Computed values

When the (110) surface of Bi2Pd in Fm-3m (7.2 Å film) is calculated with DFT (LDA), the DOS near E_F (about ±0.2 eV) is 0.450 states/eV per atom.
When a (110) slab of Zn₂HfSc (around 9 Å in thickness) is calculated with DFT-r2SCAN, the DOS near E_F (about ±0.2 eV) is 0.870 states/eV per atom.
We ran mBEEF on the (100) surface of Sc2Cu2Zn in P4/mbm (3.5 Å film) and found that its DOS near E_F (about ±0.2 eV) is 0.753 states/eV per atom.
When the (0001) surface of Co3Ga2Al2 in R-3m (19.2 Å film) is calculated with HISS, the DOS near E_F (about ±0.2 eV) is 0.534 states/eV per atom.
When Pd₃Pt₃Mo (0001) in P6₃/m (film thickness 11.2 Å) is calculated with optB88-vdW, the DOS near E_F (about ±0.2 eV) is 0.874 states/eV per atom.
When a sheet of PtSnNb2S8 in Pm (1 layer) is calculated with HSEsol, the DOS near E_F (about ±0.2 eV) is 0.256 states/eV per atom.
We ran DFT-PBEsol on CuPd₂Ta (110) in P4/mmm (film thickness 8.0 Å) (remark: doubtful) and found that its DOS near E_F (about ±0.2 eV) is 0.757 states/eV per atom.
When CaY2O2 in I4/mmm is calculated with DFT-HSE06, the DOS near E_F (about ±0.2 eV) is 0.406 states/eV per atom.
When a (001) film of Ra2AuO3 (about 13 Å thick (on the ordered crystal's own axes), with Ba for the outermost Ra) is calculated with DFT-PBEsol, the DOS near E_F (about ±0.2 eV) is 0.071 states/eV per atom.
We ran DFT-r2SCAN on AuNb₂ (100) in P4/nmm (film thickness 8.4 Å) and found that its DOS near E_F (about ±0.2 eV) is 0.677 states/eV per atom.
When PtIr₃ (112̄0) in R3̄m (film thickness 8.2 Å) is calculated with DFT-HSE06, the DOS near E_F (about ±0.2 eV) is 0.856 states/eV per atom.
When Pd₅Pt (112̄0) in P6̄m2 (film thickness 8.2 Å) is calculated with DFT-HSE06, the DOS near E_F (about ±0.2 eV) is 1.293 states/eV per atom.
We ran DFT-PBEsol on Cu₂LuSi₂ (100) in I4/mmm (film thickness 5.8 Å) (remark: doubtful) and found that its DOS near E_F (about ±0.2 eV) is 0.476 states/eV per atom.
When Pt₃Co₂ in I4/mmm is calculated with DFT-PBEsol, the DOS near E_F (about ±0.2 eV) is 0.968 states/eV per atom, the electron spin polarization in an energy window around E_F is -55.73 %, the Voigt–Reuss–Hill shear modulus is 121.7 GPa, the E_Hill is 315.7 GPa, the elastic stiffness coefficient c11 is 488.2 GPa and the elastic stiffness coefficient c12 is 115.9 GPa.
We ran DFT-PBEsol on Mn₂CrSi in P4/mmm and found that its DOS near E_F (about ±0.2 eV) is 0.695 states/eV per atom, its avg. Fermi velocity v_F is 2.601 10⁵ m/s, its Voigt–Reuss–Hill shear modulus is 131.4 GPa, its E_Hill is 341.1 GPa, its elastic stiffness coefficient c11 is 430.8 GPa and its elastic stiffness coefficient c12 is 195.3 GPa.
When Cu₄Ag₂Ni (112̄0) in R3m (film thickness 5.3 Å) is calculated with DFT-HSE06, the DOS near E_F (about ±0.2 eV) is 0.274 states/eV per atom, the electron spin polarization in an energy window around E_F is -1.67 % and the maximum site-projected spin moment is 1.026 μB.